First-principles data

r2SCAN+rVV10 predicts that Sc$_4$GeAs$_2$Te$_4$ (P2/m) has a volume of 25.8 Å³/atom.
r2SCAN gives Hf$_6$Pt$_8$N$_3$ (P$\bar{3}$) (no spin) a density of 17.17 g/cm³, a cohesive energy of 6.87 eV/atom and a states at Fermi level of 0.363 per eV per atom.
r2SCAN+rVV10 predicts that Ra$_2$P$_2$S$_6$(11$\bar{2}$1) surface (P31m) has a surface energy of 0.41 J/m2.
HSE06 predicts that Li$_2$HfN$_2$ (P$\bar{3}$m1) has a theoretical least direct gap of 3.86 eV.
r2SCAN gives LuCuSe2 (C2/m) a density of 7.39 g/cm³, an energy above competing phases of 10 meV/atom and a cohesive energy of 4.68 eV/atom. In experiments on LuCuSe2 (trigonal, P-3), the density is 7.35 g/cm³ (X-ray).
r2SCAN predicts that Co$_5$SiB$_2$ (I4/mcm) has a volume of 9.2 Å³/atom.
r2SCAN+rVV10 gives Hg$_2$ZnTeSe$_2$ (I$\bar{4}$m2) a volume of 28.4 Å³/atom.
r2SCAN gives LaSc18Hf5N24 (P-3m1) a bulk modulus of 222 GPa.
r2SCAN predicts that PdSn (P6$_3$/mmc) has a density of 9.29 g/cm³, an energy above competing phases of 18 meV/atom, a cohesive energy of 4.17 eV/atom and a states at Fermi level of 0.45 per eV per atom.
HSE06 predicts that KNa11BiNb3O16 (Cm) has a theoretical least direct gap of 3.95 eV.
r2SCAN predicts that Cs2KYH6 (Fm-3m) has a bulk modulus of 17 GPa.
r2SCAN gives BaSc$_6$Zr$_3$C$_6$ (C2/m) an energy of formation of -0.61 eV/atom.
r2SCAN predicts that NiMo6Te8 (P-1) has a net moment of 0.00 μB/atom.
r2SCAN gives the (115) surface of Ca2Pd7Al (P4/mmm) a surface energy of 1.23 J/m2.
HSE06 predicts that Be2TeSe (Pna21) has a theoretical least direct gap of 3.46 eV.
r2SCAN+rVV10 gives TeF$_6$(01$\bar{1}$5) surface (R$\bar{3}$) a surface energy of 0.12 J/m2.
r2SCAN gives Y$_2$C$_2$Te (C2/m) a density of 5.48 g/cm³, an energy above competing phases of 19 meV/atom, a cohesive energy of 6.08 eV/atom and a states at Fermi level of 0.35 per eV per atom.
r2SCAN+rVV10 predicts that KSc$_3$O$_5$ (Cmcm) has a shear modulus of 72 GPa and a Young's modulus of 183 GPa.
derived from r2SCAN, and from the RPA on the lowest face (on RPBE's orbitals, with r2SCAN's relaxation) gives TaMo (Pm$\bar{3}$m) a ratio of shear modulus times atomic spacing to surface energy by the RPA of 6.5.
r2SCAN predicts that Ni$_3$InSn$_4$Sb (P$\bar{3}$m1) has a volume of 20.1 Å³/atom.
PBEsol gives LiHf$_2$N$_3$(0001) surface (P$\bar{3}$m1) a surface energy of 0.81 J/m2.
r2SCAN+rVV10 gives SrTh$_2$BiSb$_2$ (P$\bar{3}$m1) an energy of formation of -1.09 eV/atom.
r2SCAN+rVV10 gives CrWO6 (C2/m) a density of 5.30 g/cm³, an energy above competing phases of 74 meV/atom and a cohesive energy of 5.60 eV/atom.
r2SCAN predicts that Ba$_3$Ga$_2$N$_4$ (Pnna) has a mean surface energy of the equilibrium shape of 0.70 J/m², a share of the equilibrium shape on its main form of face of 49 %, a flatness of the equilibrium shape of 1.07, an elongation of the equilibrium shape of 1.25, a sphericity of the equilibrium shape of 0.92 and a formation energy of a 5 nm particle of -0.614 eV per atom.
r2SCAN predicts that VNi$_{12}$CuZn$_2$(100) surface (P4/mmm) has a surface energy of 2.23 J/m2.
r2SCAN gives Rb$_3$SrIO$_6$ (R3) a net moment of 0.00 μB/atom.
r2SCAN+rVV10 gives Cu$_3$In$_2$AlTe$_6$ (I$\bar{4}$2d) a shear modulus of 23 GPa and a Young's modulus of 61 GPa.
r2SCAN gives BaZn$_3$Al$_2$ (C2) a shear modulus of 33 GPa and a Young's modulus of 83 GPa.
DD-r2SCANH with spin-orbit coupling gives LiGaSn$_2$O$_6$ (Pnn2) an excess of the least direct gap over the band gap by DD-r2SCANH of 0.00 eV.
r2SCAN predicts that Nb$_{10}$ZnAl$_4$ (P4$_2$/mnm) has a mean energy of a set of vacancies of 2.95 eV.
r2SCAN predicts that the (100) surface of K2MgSn (P21/m) has a surface energy of 0.28 J/m2.
r2SCAN+rVV10 gives Mg3HfO2(BO3)2 (P21/c) a density of 4.80 g/cm³, an energy above competing phases of 9 meV/atom and a cohesive energy of 6.51 eV/atom.